Task: estimate the r2SCAN result for orthorhombic Zr6GaC4 (zirconium gallium carbide) [Cmcm].
Answer: distance between the nearest zirconium and carbon atoms 2.24 angstrom and distance between the nearest zirconium and gallium atoms 2.73 angstrom

Task: estimate the r2SCAN result for orthorhombic Ni4CdP3 (nickel cadmium phosphide) [Imm2].
Answer: distance between the nearest nickel and phosphorus atoms 2.18 angstrom and distance between the nearest nickel and cadmium atoms 2.73 angstrom

Task: estimate the r2SCAN+rVV10 result for C4H4Li2O6 [C2221].
Answer: distance between the nearest hydrogen and oxygen atoms 0.99 angstrom, distance between the nearest hydrogen and carbon atoms 1.10 angstrom, distance between the nearest carbon and oxygen atoms 1.26 angstrom and distance between the nearest lithium and oxygen atoms 1.90 angstrom

Task: estimate the r2SCAN+rVV10 result for tetragonal BaLaSb (barium lanthanum antimonide) [I4/mmm].
Answer: distance between the nearest lanthanum and antimony atoms 3.43 angstrom and distance between the nearest barium and antimony atoms 3.61 angstrom

Q: What does r2SCAN+rVV10 give for monoclinic RbSbS6 [P21/c]?
A: The S–S nearest-neighbor distance is 2.05 angstrom, the distance between the nearest antimony and sulfur atoms is 2.40 angstrom and the distance between the nearest rubidium and sulfur atoms is 3.43 angstrom.

Task: estimate the r2SCAN result for tetragonal intermetallic YNbPt6 [P4/mmm].
Answer: distance between the nearest niobium and platinum atoms 2.77 angstrom, Pt–Pt nearest-neighbor distance 2.77 angstrom and distance between the nearest yttrium and platinum atoms 2.85 angstrom

Q: What does r2SCAN+rVV10 give for Ba2AgSb3 [Fmmm]?
A: The distance between the nearest silver and antimony atoms is 2.69 angstrom and the distance between the nearest barium and antimony atoms is 3.47 angstrom.

Task: estimate the r2SCAN result for orthorhombic intermetallic Ba2Ag5GaAl4 [Amm2].
Answer: distance between the nearest silver and aluminum atoms 2.63 angstrom, distance between the nearest silver and gallium atoms 2.71 angstrom and distance between the nearest barium and silver atoms 3.44 angstrom